## BaPd2Sb2 [P4/mmm]
rev-vdW-DF2 results
ΔEf: -0.5 eV per atom